Within HSE06, a pair made of the H interstitial and the H interstitial in 4H-SiC (4H polytype, charge -1, spin 1/2, about C1 symmetry, nucleus: Si with 4 C at 1.88 to 1.89 Å, 3.95 Å from the atom with the most spin) (remark: this charge is never the stable one; the isotropic part lacks core polarization) is found to have a principal ²⁹Si hyperfine value (smallest in size) of -23.1 MHz, a principal ²⁹Si hyperfine value (middle in size) of -23.4 MHz and a principal ²⁹Si hyperfine value (largest in size) of -33.9 MHz.

Within HSE06, the Ru interstitial in diamond cubic Si (charge 0, spin 1, about Td symmetry, nucleus: Si with 4 Si at 2.35 to 2.36 Å, 5.93 Å from the atom with the most spin, mean of 12 alike) (remark: the isotropic part lacks core polarization) is found to have a principal ²⁹Si hyperfine value (smallest in size) of -1.79 MHz, a principal ²⁹Si hyperfine value (middle in size) of -1.81 MHz and a principal ²⁹Si hyperfine value (largest in size) of -2.68 MHz.

A pair made of a Ge-on-Si substitution and a B-on-Si substitution in alpha-quartz SiO2 (charge 0, spin 1/2, about C1 symmetry, nucleus: Si with 4 O at 1.61 to 1.62 Å, 3.65 Å from the atom with the most spin) was studied in HSE06 (remark: the isotropic part lacks core polarization), where its principal ²⁹Si hyperfine value (smallest in size) equals 0.34 MHz, its principal ²⁹Si hyperfine value (middle in size) equals 1.22 MHz and its principal ²⁹Si hyperfine value (largest in size) equals 1.34 MHz.

Within HSE06, a Si-site vacancy in zincblende SiGe (F-43m) (an ordered alloy, charge -2, spin 1, about C3v symmetry, nucleus: Si with 4 Ge at 2.40 to 2.41 Å, 6.22 Å from the atom with the most spin, mean of 6 alike) (remark: the ground state is unsure; the isotropic part lacks core polarization) is found to have a principal ²⁹Si hyperfine value (smallest in size) of -3.75 MHz, a principal ²⁹Si hyperfine value (middle in size) of -3.90 MHz and a principal ²⁹Si hyperfine value (largest in size) of -7.02 MHz.

Within HSE06, As on Si's site in beta-Si3N4 (P63/m) (charge -2, spin 1/2, about C1 symmetry, nucleus: Si with 4 N at 1.64 to 1.78 Å, 3.54 Å from the atom with the most spin) (remark: this charge is never the stable one; the isotropic part lacks core polarization) is found to have a principal ²⁹Si hyperfine value (smallest in size) of 0.27 MHz, a principal ²⁹Si hyperfine value (middle in size) of 5.25 MHz and a principal ²⁹Si hyperfine value (largest in size) of 6.21 MHz.

Within HSE06, a pair made of interstitial O and a Si-on-In substitution in bixbyite In2O3 (Ia-3) (charge +2, spin 1/2, on the In site with 6 O at a mean 2.19 Å, about C1 symmetry, nucleus: Si with 6 O at 1.73 to 1.92 Å, part of the defect, 1.87 Å from the atom with the most spin) (remark: the isotropic part lacks core polarization) is found to have a principal ²⁹Si hyperfine value (smallest in size) of 12.4 MHz, a principal ²⁹Si hyperfine value (middle in size) of 13.5 MHz and a principal ²⁹Si hyperfine value (largest in size) of 13.6 MHz.

Within HSE06, a pair made of the H interstitial and a Si-on-Al substitution in alpha-Al2O3 (R-3c) (charge +1, spin 1/2, about C1 symmetry, nucleus: Si with 6 O at 1.76 to 1.88 Å, part of the defect, 3.61 Å from the atom with the most spin) (remark: this charge is never the stable one; the isotropic part lacks core polarization) is found to have a principal ²⁹Si hyperfine value (smallest in size) of -7.95 MHz, a principal ²⁹Si hyperfine value (middle in size) of -8.13 MHz and a principal ²⁹Si hyperfine value (largest in size) of -10.2 MHz.

A pair made of a N-site vacancy and a F-on-O substitution in orthorhombic Si2N2O (Cmc21) (charge +1, spin 1/2, about C1 symmetry, nucleus: Si with 1 O at 1.62 Å and 3 N at 1.71 to 1.72 Å, 2.92 Å from the atom with the most spin) was studied in HSE06 (remark: this charge is never the stable one; the isotropic part lacks core polarization), where its principal ²⁹Si hyperfine value (smallest in size) equals -17.9 MHz, its principal ²⁹Si hyperfine value (middle in size) equals -17.9 MHz and its principal ²⁹Si hyperfine value (largest in size) equals -23.3 MHz.